Computed values

At the PBEsol level, Na2MgSnBr6 (R3, #146) shows an electron band mass of 0.78 m_e.